Computed values

gaseous ZnCp2, name: bis(cyclopentadienyl)zinc; binary-encounter-Bethe (BEB) theory on Hartree-Fock orbitals with an ωB97M-V threshold (remark: not checked against measurements); 8 eV total electron ionisation (EI) cross-section: 0.0580 Å²; 10 eV total electron ionisation (EI) cross-section: 1.18 Å²; 12 eV total electron ionisation (EI) cross-section: 2.71 Å²; 15 eV total electron ionisation (EI) cross-section: 4.96 Å²; 20 eV total electron ionisation (EI) cross-section: 9.72 Å²; 30 eV total electron ionisation (EI) cross-section: 16.9 Å²
gaseous AlMe(vinyl), name: methyl(vinyl)aluminium; binary-encounter-Bethe (BEB) theory on Hartree-Fock orbitals with an ωB97M-V threshold (remark: not checked against measurements); 8 eV total electron ionisation (EI) cross-section: 0.274 Å²; 10 eV total electron ionisation (EI) cross-section: 0.756 Å²; 12 eV total electron ionisation (EI) cross-section: 1.53 Å²; 15 eV total electron ionisation (EI) cross-section: 2.91 Å²; 20 eV total electron ionisation (EI) cross-section: 5.54 Å²; 30 eV total electron ionisation (EI) cross-section: 8.96 Å²
gaseous Mo(CO)2(PMe3), name: dicarbonyl(trimethylphosphine)molybdenum; binary-encounter-Bethe (BEB) theory on Hartree-Fock orbitals with an ωB97M-V threshold (remark: not checked against measurements; Hartree-Fock's electronic state may differ from DFT's); 8 eV total electron ionisation (EI) cross-section: 0.712 Å²; 10 eV total electron ionisation (EI) cross-section: 2.15 Å²; 12 eV total electron ionisation (EI) cross-section: 3.51 Å²; 15 eV total electron ionisation (EI) cross-section: 5.65 Å²; 20 eV total electron ionisation (EI) cross-section: 10.6 Å²; 30 eV total electron ionisation (EI) cross-section: 17.9 Å²
gaseous BMe(NEtMe), name: (ethylmethylamido)(methyl)boron; binary-encounter-Bethe (BEB) theory on Hartree-Fock orbitals with an ωB97M-V threshold (remark: not checked against measurements); 8 eV total electron ionisation (EI) cross-section: 0.237 Å²; 10 eV total electron ionisation (EI) cross-section: 0.603 Å²; 12 eV total electron ionisation (EI) cross-section: 1.09 Å²; 15 eV total electron ionisation (EI) cross-section: 2.11 Å²; 20 eV total electron ionisation (EI) cross-section: 5.32 Å²; 30 eV total electron ionisation (EI) cross-section: 10.2 Å²
gaseous YCl, name: yttrium monochloride; binary-encounter-Bethe (BEB) theory on Hartree-Fock orbitals with an ωB97M-V threshold (remark: not checked against measurements; Hartree-Fock's electronic state may differ from DFT's); 8 eV total electron ionisation (EI) cross-section: 0.956 Å²; 10 eV total electron ionisation (EI) cross-section: 2.20 Å²; 12 eV total electron ionisation (EI) cross-section: 3.13 Å²; 15 eV total electron ionisation (EI) cross-section: 4.69 Å²; 20 eV total electron ionisation (EI) cross-section: 6.67 Å²; 30 eV total electron ionisation (EI) cross-section: 8.45 Å²
gaseous W(CO)5(OH2), name: aquapentacarbonyltungsten; binary-encounter-Bethe (BEB) theory on Hartree-Fock orbitals with an ωB97M-V threshold (remark: not checked against measurements; its ionization threshold is unsure; Hartree-Fock's electronic state may differ from DFT's); 8 eV total electron ionisation (EI) cross-section: 0.221 Å²; 10 eV total electron ionisation (EI) cross-section: 1.44 Å²; 12 eV total electron ionisation (EI) cross-section: 2.61 Å²; 15 eV total electron ionisation (EI) cross-section: 4.01 Å²; 20 eV total electron ionisation (EI) cross-section: 6.94 Å²; 30 eV total electron ionisation (EI) cross-section: 13.1 Å²
gaseous AlMe(OH2), name: aqua(methyl)aluminium; binary-encounter-Bethe (BEB) theory on Hartree-Fock orbitals with an ωB97M-V threshold (remark: not checked against measurements); 8 eV total electron ionisation (EI) cross-section: 0.640 Å²; 10 eV total electron ionisation (EI) cross-section: 1.69 Å²; 12 eV total electron ionisation (EI) cross-section: 2.54 Å²; 15 eV total electron ionisation (EI) cross-section: 3.83 Å²; 20 eV total electron ionisation (EI) cross-section: 5.83 Å²; 30 eV total electron ionisation (EI) cross-section: 8.25 Å²
gaseous AlMe(OSiH3), name: methyl(siloxo)aluminium; binary-encounter-Bethe (BEB) theory on Hartree-Fock orbitals with an ωB97M-V threshold (remark: not checked against measurements); 8 eV total electron ionisation (EI) cross-section: 0.130 Å²; 10 eV total electron ionisation (EI) cross-section: 0.534 Å²; 12 eV total electron ionisation (EI) cross-section: 0.892 Å²; 15 eV total electron ionisation (EI) cross-section: 2.05 Å²; 20 eV total electron ionisation (EI) cross-section: 4.73 Å²; 30 eV total electron ionisation (EI) cross-section: 8.36 Å²